Compound; Symmetry; System; Functional; Remark; Total magnetic moment per atom [μ_B/atom]; experimental value
kagome FeGe; -; -3.6% uniaxial deformation along [1-100], cell otherwise fixed; DFT-PBEsol; -; 0.64; unstrained FeGe (B20, P213): saturation moment per atom = 0.5 μB (bulk, field-saturated helimagnet)
Cu2MnTiS2Se2; Fmm2; -; r2SCANh; not the ground state; 0.62; -
Y2CrN; R-3m, #166; biaxially strained by +1.5% in the (0001) plane; DFT-PBEsol; -; 0.81; -
magnetite (Fe3O4); Fd-3m, #227; uniaxial strain ε = -3% along [001]; DFT (r2SCAN); -; 2.00; unstrained Fe3O4 (spinel, Fd-3m): saturation moment per atom = 0.6 μB
Ti3CuZn2; P4/mmm, #123; -; hybrid DFT (HSE06); doubtful; 0.45; -
Heusler-type Mn3Si; -; uniaxial strain ε = -2.4% along [001]; DFT (r2SCAN); -; 0.75; -
CaMn2Bi2; P-3m1, #164; -; DFT (r2SCAN); not the ground state; 1.97; -
Cu2MnSbS4; I-42m, #121; -; DFT-PBEsol; -; 0.50; -
Co3Al2; R-3m; -; DFT (r2SCAN); -; 0.69; -
L21 MnRh2Sn; -; -; DFT-PBEsol; -; 1.17; saturation moment per atom = 0.775 μB (Heusler, 5 K)
MnPtO4; P-1; -; rVV10; -; 0.00; -
CrRh4; I4/m, #87; uniaxial strain ε = -0.5% along [100]; AM05+SOC; -; 0.31; -
RbNiPF6; P3; -; DFT (LDA); -; 0.22; -
Ag3UO4; I4/mmm, #139; -; r2SCAN+SOC; -; 0.12; -
FeCu3; P4/mmm, #123; -; DFT (LDA); -; 0.00; -
Ti2CoAl; F-43m; -; hybrid DFT (HSE06); doubtful; 0.51; -
scheelite-type GdVO4; -; -; DFT (r2SCAN); -; 1.17; -
CaCdVO4; Cm, #8; -; hybrid DFT (HSE06); -; 0.14; -
CaMgVI6; P312, #149; biaxially strained by +2% in the (0001) plane; rVV10; -; 0.33; -
RuAlCl6; R-3m, #166; -; rVV10; not the ground state; 0.00; -
CaCrOS; Cmc21, #36; -; hybrid DFT (HSE06); doubtful; 0.00; -
MnS; I-4m2, #119; -; DD-r2SCANH; -; 0.00; -
2H-VTe2; P63/mmc; on the lattice of MoTe2; hybrid DFT (HSE06); -; 0.33; -
Co4MnFe3; Im-3m, #229; -; r2SCAN+rVV10; -; 2.36; -
rhombohedral BiFeO3; -; biaxially strained by -2% in the (0001) plane; DFT-PBEsol; -; 0.00; BiFeO3 (perovskite): saturation moment per atom = 0.01 μB (in a saturating field, 5 K, weak ferromagnetism of canted antiferromagnet, epitaxial film, SQUID magnetometry)
ZrWCoSi2; I-4m2, #119; +3% biaxial (110) strain at constant perpendicular cell length; hybrid DFT (HSE06); -; 0.58; -
Ti6Zn4AlCd; C2/m, #12; -; DFT (r2SCAN); doubtful; 0.45; -
AgFe2IO6; R3; -; LDA+U; -; 0.00; -
FeNi5; Cmmm, #65; at the lattice parameters of PdNi5; r2SCAN+rVV10; -; 1.12; -
Fe4CoNiB4; C2/m; -; r2SCAN+rVV10; -; 1.17; -
ScMnCuPt; F-43m, #216; -; DFT (r2SCAN); -; 1.08; -
CeLiGe; P63/mmc; -; PBEsol+SOC; -; 0.21; -